DFT results

Formula	Symmetry	Case	Functional	Remark	Result
TaWMo₂Se₈	Cm, monoclinic	+2.25% [010] uniaxial strain	PBE+D3(BJ)	-	strain energy per atom 5.018 meV/atom; uniaxial stress σ (positive in tension) 3.524 GPa
Y2BiSbO7	Imma	+5.4% shear strain between [001] and [010]	PBE	-	strain energy per atom 11.32 meV/atom; shear stress τ 4.714 GPa
Bi₆Te₅Se	P3m1, trigonal	-2% [1-100] uniaxial strain	GFN1-xTB (tight binding)	-	strain energy per atom 1.316 meV/atom; uniaxial stress σ (positive in tension) -0.692 GPa
Ga₅AlN₄P₂	Cm, monoclinic	under biaxial strain of -1% in the (001) plane	MACE-MPA-0 (machine-learned potential)	-	strain energy per atom 1.446 meV/atom; ⟨σ∥⟩ (tension positive) -1.645 GPa
Sn₂ZrTiO₆	Pmm2, orthorhombic	+3% [010] uniaxial strain	r2SCAN	-	strain energy per atom 5.131 meV/atom; uniaxial stress σ (positive in tension) 4.156 GPa
orthorhombic La₂TiO₅	-	+2.4% [100] uniaxial strain	r2SCAN	-	strain energy per atom 3.132 meV/atom; uniaxial stress σ (positive in tension) 2.900 GPa
Ta₂NbVO₁₀	Pm, monoclinic	+0.75% [001] uniaxial strain	SevenNet-l3i5 (machine-learned potential)	-	strain energy per atom 0.458 meV/atom; uniaxial stress σ (positive in tension) 1.405 GPa
TlSe-type In₀.₅Ga₀.₅Se	-	under biaxial strain of -3% in the (100) plane	r2SCAN	-	strain energy per atom 11.30 meV/atom; ⟨σ∥⟩ (tension positive) -2.329 GPa
ordered Sn₀.₅Ge₀.₂₅Si₀.₂₅	P-4m2, tetragonal	under biaxial strain of -0.5% in the (001) plane	PBE+D3	-	strain energy per atom 0.382 meV/atom; ⟨σ∥⟩ (tension positive) -0.441 GPa
InAl₂GaO₆	R3, rhombohedral	under biaxial strain of +1% in the (0001) plane	PBE	-	strain energy per atom 2.623 meV/atom; ⟨σ∥⟩ (tension positive) 4.446 GPa
TlAlH₄	I4/mcm, tetragonal	+4.5% equibiaxial strain in (001), other strain components zero	CHGNet 0.3.0 (machine-learned potential)	-	strain energy per atom 7.537 meV/atom; ⟨σ∥⟩ (tension positive) 2.247 GPa
ordered Ge₀.₅Si₀.₅O₂	C2, monoclinic	under biaxial strain of -1.2% in the (001) plane	PBE	-	strain energy per atom 1.058 meV/atom; ⟨σ∥⟩ (tension positive) -0.852 GPa
NbCrSi	P-62m, hexagonal	under uniaxial strain of +1.6% in the [11-20] direction, other dimensions fixed	PET-OMat-S (machine-learned potential)	-	strain energy per atom 3.863 meV/atom; uniaxial stress σ (positive in tension) 5.385 GPa
In₆Sn	C2/m, monoclinic	under biaxial strain of +0.75% in the (001) plane	PBEsol	doubtful	strain energy per atom 0.909 meV/atom
PdAuAg₆	P4/mmm, tetragonal	under biaxial strain of -1.6% in the (001) plane	MACE-MPA-0 (machine-learned potential)	-	strain energy per atom 2.763 meV/atom; ⟨σ∥⟩ (tension positive) -1.645 GPa
WMo3Te8	Imm2	-1% biaxial strain in the (010) plane	rev-vdW-DF2	doubtful	strain energy per atom 2.523 meV/atom
MgCdSSe	Pmm2	-0.5% uniaxial strain along [010]	CHGNet 0.3.0 (machine-learned potential)	-	strain energy per atom 0.056 meV/atom; uniaxial stress σ (positive in tension) -0.128 GPa
rocksalt MgTe	-	-2% [111] uniaxial strain	PET-OMAD-S+D3(BJ) (machine-learned potential)	-	strain energy per atom 2.173 meV/atom; uniaxial stress σ (positive in tension) -1.436 GPa
CdZnSeTe	P3m1, trigonal	under biaxial strain of +1% in the (0001) plane	PBEsol	-	strain energy per atom 1.212 meV/atom; ⟨σ∥⟩ (tension positive) 0.799 GPa
defect chalcopyrite CdGa₂Te₄	-	+0.75% [001] uniaxial strain	PBE	-	strain energy per atom 0.082 meV/atom; uniaxial stress σ (positive in tension) 0.178 GPa
Sn2Si5Ge	P3m1	-0.5% uniaxial strain along [11-20]	GFN1-xTB (tight binding)	-	strain energy per atom 0.136 meV/atom; uniaxial stress σ (positive in tension) -0.342 GPa
ordered W₀.₅Mo₀.₅	Cmmm, orthorhombic	under biaxial strain of -1.5% in the (010) plane	PET-OMAD-S (machine-learned potential)	-	strain energy per atom 9.448 meV/atom; ⟨σ∥⟩ (tension positive) -6.732 GPa
ZnSiN₂	R3m, rhombohedral	under biaxial strain of -3% in the (0001) plane	optB88-vdW	-	strain energy per atom 23.86 meV/atom; ⟨σ∥⟩ (tension positive) -12.47 GPa
PbBr₂	Cmce, orthorhombic	under biaxial strain of +1% in the (001) plane	rev-vdW-DF2	-	strain energy per atom 0.554 meV/atom; ⟨σ∥⟩ (tension positive) 0.276 GPa